Simulation summary

Formula  Space group  Case  Theory  Result  observed
WSiC$_2$  Pm, no. 6  +0.5% [010] uniaxial strain  SevenNet-l3i5 (machine-learned potential)  energy relative to the unstrained cell 0.222 meV/atom; uniaxial stress, positive in tension 1.213 GPa  -
magnesium oxide  P4$_2$/mnm, no. 136  -2% [001] uniaxial strain  DFT (PBE)  calculated band gap 3.45 eV  unstrained MgO (rock salt, Fm-3m): band gap = 7.7 eV